GGA-PBEsol predicts that tetragonal Ta-Zn-Al compound TaZnAl2 in No. 139 has an elastic Debye temperature θD of 443.9 K.
HSE predicts that Sr2Ag3In in Cm has an elastic Debye temperature θD of 172.6 K.
HSE predicts that Ti2NbAl3 in Cmmm has an elastic Debye temperature θD of 557.5 K.
GGA-PBEsol predicts that orthorhombic NbMoN2 (niobium molybdenum nitride) in No. 26 has an elastic Debye temperature θD of 738.2 K.
GGA-PBEsol gives monoclinic RbAuSeS2 in No. 15 an elastic Debye temperature θD of 133.2 K.
PET-OMAD-S (machine-learned potential) predicts that orthorhombic CSi5 in No. 44 has an elastic Debye temperature θD of 665.9 K.
GGA-PBEsol gives rhombohedral LaLuSbTe in No. 160 an elastic Debye temperature θD of 220.7 K.
GGA-PBEsol gives rhombohedral RbNaCdSnCl6 in No. 146 an elastic Debye temperature θD of 177.2 K.
GGA-PBEsol predicts that triclinic ZnScGaS3Te in No. 1 has an elastic Debye temperature θD of 183.0 K.
GGA-PBEsol predicts that LiCd2GaO4 in I-42m has an elastic Debye temperature θD of 300.8 K.
GGA-PBEsol predicts that rhombohedral ordered Mg0.4Zn0.6O in No. 160 has an elastic Debye temperature θD of 446.1 K.
GGA-PBEsol gives orthorhombic B5N3As2 in No. 44 an elastic Debye temperature θD of 988.0 K.
GGA-PBEsol gives tetragonal Be4CdTe5 (beryllium cadmium telluride) in No. 119 an elastic Debye temperature θD of 276.6 K.
PET-OMAD-S (machine-learned potential) predicts that InSe in Pnnm has an elastic Debye temperature θD of 187.7 K. In experiments on InSe (hexagonal), the Debye temperature is 190 K.
GGA-PBEsol predicts that MgZn2SeTe2 in P3m1 has an elastic Debye temperature θD of 218.7 K.
GGA-PBEsol predicts that rhombohedral Cs2RbRhF6 (cesium rubidium rhodium fluoride) in No. 148 has an elastic Debye temperature θD of 162.9 K.
GGA-PBEsol predicts that tetragonal LiAgGa2Te4 (lithium silver gallium telluride) in No. 82 has an elastic Debye temperature θD of 181.2 K.
GGA-PBEsol predicts that tetragonal BaYSe2F in No. 123 has an elastic Debye temperature θD of 283.4 K.
GAM gives monoclinic SrY2Te4 (strontium yttrium telluride) in No. 10 an elastic Debye temperature θD of 186.7 K.
PET-MAD-S 1.6 (machine-learned potential) gives orthorhombic Ga4AlN4Sb in No. 44 an elastic Debye temperature θD of 510.8 K.
GGA-PBEsol predicts that tetragonal ordered Mg0.5Zn0.5Lu in No. 123 has an elastic Debye temperature θD of 216.9 K.
GGA-PBEsol predicts that LiAgCl2 in P-4m2 has an elastic Debye temperature θD of 142.3 K.
GGA-PBEsol gives orthorhombic MoWO5 (molybdenum tungsten oxide) in No. 38 an elastic Debye temperature θD of 528.0 K.
r²SCAN predicts that cubic Ra2LaAsO6 in No. 225 has an elastic Debye temperature θD of 384.6 K.
GGA-PBEsol predicts that monoclinic Zr4CO in No. 10 has an elastic Debye temperature θD of 349.2 K.
GGA-PBEsol gives tetragonal Sc-Pt-Pd-Zn compound ScPtPdZn in No. 119 an elastic Debye temperature θD of 306.9 K.
GGA-PBEsol gives In4PAsSb2 in Amm2 an elastic Debye temperature θD of 220.7 K.
GGA-PBEsol gives trigonal GaAlBAs3 in No. 156 an elastic Debye temperature θD of 400.7 K.
LDA gives tetragonal WGeSi in No. 107 an elastic Debye temperature θD of 532.7 K.
GGA-PBEsol predicts that Ga5AsSb4 in Cm has an elastic Debye temperature θD of 266.0 K.
MACE-MPA-0 (machine-learned potential) predicts that monoclinic ordered In0.4Al0.6P0.8Sb0.2 in No. 8 has an elastic Debye temperature θD of 342.1 K.
GGA-PBEsol gives trigonal MgCd3Zn2Se6 (magnesium cadmium zinc selenide) in No. 156 an elastic Debye temperature θD of 207.2 K.